Computed values

the abstraction reaction Ga(C2H5)3 + O → Ga(C2H4)(C2H5)2 + OH in the gas phase was studied in ωB97X-D3(BJ), where its reacting C-H bond length in reactant 1 equals 1.10 Å, its Mayer bond order in reactant 1 of the C–H bond involved in the reaction equals 0.97, its atomic charge of Ga in the first reactant from Hirshfeld population analysis equals 0.50 e and its Hirshfeld atomic charge of the carbon at the reaction centre in the first reactant equals -0.13 e. Within optB88-vdW//rev-vdW-DF2, the reaction Cu(iPr-amd)* → Cu(CH3CH(CH2)NC(CH3)NCH(CH3)CH3)* + H* on Al-terminated θ-CuAl2(001) precovered with 5.5 C2H5 per nm² (1.83 nm² cell, iPr-amd: N,N'-diisopropylacetamidinate) (remark: the same calculation in rev-vdW-DF2 missed its lab check on clean surfaces' barriers; the surface itself rearranges; the layer rearranges into a higher form than its reference, and a lower one may exist) is found to have a transition-state energy referenced to the vapor-phase reactant of -0.51 eV and a coverage-induced shift of the transition-state energy from its clean-surface value, both relative to the gas phase of 2.41 eV. Zn on Si's site near the interface of amorphous SiO2 on amorphous InGaZnO4 (model 2) (1.6 Å into the amorphous SiO2 from interface 2, at a site bonded to 4 O) was studied in r2SCAN meta-GGA (remark: one site in one model; includes a wider rearrangement of the stack; involves a charge at which the stack's own anions bond to each other; not converged with the cell's size; the same calculation in HSE06 missed its lab check), where its effective correlation energy U_eff at charge state 0 equals 0.24 eV. Within r2SCAN+rVV10, a WS2 monolayer on a polar α-In2Se3 monolayer (√7×√7 on 2×2 cells, rotated by 19°, the polar layer strained to fit, the polar layer's dipole towards WS2, which lies on its fourfold side) (remark: not checked against measurements) is found to have a conduction band offset of WS2 relative to the polar layer of 0.552 eV and an energy of the WS2 conduction band bottom minus the vacuum energy under the polar layer of -5.260 eV. HfC in Fm-3m (in shear on (001) along [110], other stresses relaxed) was studied in r2SCAN meta-GGA, where its ρv² of the slowest elastic wave under 24.5% shear strain equals 11.6 GPa. Within r2SCAN meta-GGA, H interstitial in amorphous In-Si-O (In:Si = 5:1) (155-atom supercell, sample 2, E_F at the CBM, referenced to ½H2) (remark: a learned potential made the glass; the activation energy is too high, to judge by measurements on In-Ga-Zn oxides) is found to have a combined formation (lowest) and long-range migration energy, E_f + E_b, in the +1 charge state of -0.30 eV. polar orthorhombic HfO2 (space group Pca2_1) with 12.5% of the cations replaced by La and 6.25% by Mo (fully relaxed (zero stress), one Hf26La4Mo2O64 SQS realization, single ferroelectric domain, Voigt axes 1 ∥ long lattice vector and 3 ∥ P counted from fluorite) was studied in r2SCAN+rVV10, where its clamped-ion term e33^(0) equals 0.57 C m⁻², its internal-strain term of e33 equals -2.35 C m⁻² and its clamped-ion elastic stiffness C33 equals 425 GPa. Within r2SCAN+rVV10, polar orthorhombic (Pca21) HfO2 with Tm on 6.25% of the cation sites and compensating vacancies on 1.56% of the O sites (stress-free, one quasi-random Hf30Tm2O63 cell, uniform polarization reversal through the tetragonal structure) (remark: the tetragonal structure is distorted) is found to have a mean distance moved by the anions relative to the cations of 0.540 Å and an effective charge per anion over the polarisation reversal path of -1.95 e. Within optB86b-vdW, a bilayer of SnSSe (Se-Sn-S from the bottom) on ZrS2 in AbC AcB stacking (sites lettered from the bottom, anions in capitals, strained to a common lattice) (remark: not checked against measurements) is found to have a potential step ΔV (upper minus lower vacuum) of -238.7 mV, a rigid-layer shear mode frequency of 17.7 cm^-1 and a rigid-layer compressional mode frequency of 35.3 cm^-1. Within ωB97M-V/SMD//B3LYP-D4, the second intermediate in the aqueous cleavage of the Si-H bond of Si(OSiH3)(SiH3)2-H (a cluster model of silicon's native oxide) by OH⁻ with N(CH3)4⁺ (3 further explicit waters, etchant at 1 mol/L, its parts already together, associative path; at this point: with the bond broken and a new group on the center) is found to have an IAO charge on the central Si atom of 1.06 e and an IAO partial charge of the leaving hydrogen atom of -0.48 e. interstitial F in an amorphous HfO2/amorphous SiO2 stack between TiN(001) electrodes with 1.7 extra O per nm² (2.0 Å from the electrode's outer plane at interface 2 (with the amorphous SiO2), 8.6×10¹³ per cm²) was studied in DFT (PBEsol) (remark: one site in one model; not checked against measurements), where its ΔE_f at the gate-electrode Fermi level, F2 molecules as reference equals -3.75 eV. Within r2SCAN molecular dynamics, one impact of a neutral 80 eV Ar atom on (0001) surface of graphite (incident perpendicular to a 0 K slab, targeted 0.1 Å from the middle of the widest opening between the top atoms, undeflected path passing 1.32 Å from one top C atom and 1.36 Å from another, depths positive below and negative above the uppermost host atom) (remark: one trajectory, not a mean) is found to have a nearest-neighbor distance of the projectile at t = 20.2 fs of 1.61 Å, a nearest-neighbor distance of the projectile at t = 26.8 fs of 1.69 Å, a nearest-neighbor distance of the projectile at t = 149 fs of 1.69 Å, a nearest-neighbor distance of the projectile at t = 324 fs of 2.91 Å, a nearest-neighbor distance of the projectile at t = 506.3 fs of 2.91 Å and a nearest-neighbor distance of the projectile at t = 699.1 fs of 3.11 Å. An O atom (neighbours In at 2.10 Å (which has 5 O), In at 2.15 Å (5 O), In at 2.18 Å (4 O); 2.34 Å from the defect) at an O vacancy with one H 3.6 Å away (charge -1; as H on metal; the missing O was bonded to 2 In, 1 Ga and 1 Zn; the metals nearest to the vacant site are Zn at 1.8 Å, In at 1.8 Å, Zn at 2.5 Å, In at 2.7 Å and In at 3.5 Å) in amorphous In-Ga-Zn-O (In:Ga:Zn = 4:1:1) was studied in HSE06 on r2SCAN geometries (remark: such values missed their lab check; a learned potential made the glass; it may ionize in a larger cell; metals trap two of the electrons, and in HSE06 such forms are almost never as stable as charge +1), where its nuclear quadrupole coupling constant C_Q of ¹⁷O equals 6.16 MHz and its asymmetry parameter η of the electric field gradient tensor equals 0.20. Within G0W0@ωB97X-D3(BJ)//ωB97X-D3(BJ), gaseous SiH2(OtBu) (name: (tert-butoxo)dihydridosilicon) (remark: not checked against measurements) is found to have a binding energy of occupied level 7, counted from the highest, with levels of like energy grouped of 13.1 eV, a binding energy of occupied level 8, counted from the highest, with levels of like energy grouped of 13.4 eV, a binding energy of occupied level 9, counted from the highest, with levels of like energy grouped of 13.6 eV, a binding energy of occupied level 10, counted from the highest, with levels of like energy grouped of 14.4 eV, a binding energy of occupied level 11, counted from the highest, with levels of like energy grouped of 15.4 eV and a binding energy of occupied level 12, counted from the highest, with levels of like energy grouped of 15.6 eV. An N atom (bonded to 5 Ti at 2.04 to 2.10 Å; 2.3 Å from the defect's centre; 2.2 Å into the electrode from the electrode's outer plane) at a Ti vacancy (in the electrode's outer plane) in a stack of TiN(001)/monoclinic HfO2(010)/TiN(001) capacitor with excess oxygen (3.7 atoms/nm²) was studied in PBEsol ΔSCF on r2SCAN geometries (remark: atoms' shifts narrowly missed their lab check; one small model of the interface; includes a wider rearrangement of the stack; atoms move off their sites), where its N 1s core-level shift relative to the same atom in the defect-free structure equals -0.55 eV, its initial-state term of ΔE_B(N 1s) relative to the same atom in the defect-free model equals -0.49 eV and its ΔE_B^final(N 1s), screening term only, vs. the same atom without the defect equals -0.06 eV. Within PBEsol on r2SCAN geometries, solute Sn atoms in ruthenium silicide (RuSi) in Pm-3m (chemical-potential range limited by precipitation of the pure elements or by vacancies forming spontaneously, without other compounds as competing phases) (remark: the same calculation in r2SCAN missed its lab check) is found to have an equilibrium activation energy Q for diffusion via Si vacancies in the Ru-rich limit, measured from its lowest-energy site of 2.23 eV and an equilibrium activation energy for diffusion by the Si vacancy mechanism, relative to its most stable site (Si-rich limit) of 3.15 eV. Within r2SCAN meta-GGA, Cr on Mo's site in Mo2N in I41/amd is found to have a partial charge on chromium from Bader analysis of 0.94 e, a Cr magnetic moment of 2.60 Bohr magnetons, a relaxation volume of -0.5 Å³ and a shortest Cr-N interatomic distance of 1.99 Å. Within RPBE//rev-vdW-DF2, the reaction chd* → cyclo[CH2CHCHCHCHCH]* + H* on Rh(111) precovered with 11.9 H per nm² (1.01 nm² cell, chd: 1,3-cyclohexadiene) (remark: any barrier to entering the layer is left out) is found to have a transition-state energy referenced to the vapor-phase reactant of 0.43 eV. Within DD-RSH-CAM, interstitial B in β-Si3N4 in P63/m is found to have a minimum B–Si interatomic distance in charge state -4 of 1.86 Å and a minimum B–Si interatomic distance in charge state -5 of 1.81 Å. One impact of a neutral 25 eV Ar atom on α-quartz SiO2(0001) (9.7 geminal silanols per nm²) with 9.7 OH per nm² replaced by Cl (incident along the surface normal, aim point 0.1 Å from the topmost Si, trajectory 1.31 Å from Cl (1.5 Å above the top) and 0.10 Å from a top Si, T = 0 K, depth measured down from the topmost host atom (negative above)) was studied in r2SCAN molecular dynamics (remark: one trajectory, not a mean), where its depth of the incident particle at 1.2 fs equals -4.94 Å, its depth of the incident particle at 7.1 fs equals -4.29 Å, its depth of the incident particle at 13 fs equals -3.65 Å, its depth of the incident particle at 19 fs equals -3.02 Å, its depth of the incident particle at 24.1 fs equals -2.56 Å and its depth of the incident particle at 26.9 fs equals -2.35 Å. Within rev-vdW-DF2, an ordered monolayer of the amine C18H39N (R-NH2 → RNH2*, R = octadecyl) on bare rutile TiO2(110) (2.61 molecules per nm², 1 per cell) (remark: sensitive to the slab's thickness) is found to have a number of tail bonds in the gauche conformation of 0 per cell, an average number of bonds between adsorbate and surface, N_b of 1 per molecule and a N_ads–Ti_surf bond distance of 2.30 Å. amorphous SiOₓ (x = 1.75) containing one interstitial Mg atom (charge +1, Fermi level at the gap centre, ⟨lowest-energy site⟩ averaged over the simulation cells) was studied in r2SCAN meta-GGA (remark: not checked against measurements; the glass is a bond-switching model), where its formation energy in the Mg-rich limit (bulk Mg reference) equals 1.37 eV and its solution energy relative to a free Mg atom equals -0.34 eV. a single Ge adatom on bare Ti-terminated TiN(111) was studied in RPBE (remark: not checked against measurements; the program warned about an electronic state; the slab's magnetism may be an artefact), where its E_b of the adatom relative to the free atom (negative = bound) equals -4.290 eV. Within harmonic transition-state theory on rev-vdW-DF2, the decomposition of surface-bound Al(CH3)2 to surface-bound Al(CH3) and CH3 on aluminum-terminated NiAl(100) (remark: this method missed its lab check on barriers) is found to have a decadic logarithm of the forward rate coefficient in s⁻¹ at 200 °C of 11.9, a decadic logarithm of the forward rate coefficient in s⁻¹ at 300 °C of 12.0, a decadic logarithm of the forward rate coefficient in s⁻¹ at 400 °C of 12.1 and a log10 of the reverse rate constant in s⁻¹ at 300 °C, per site at unit coverages of 4.0.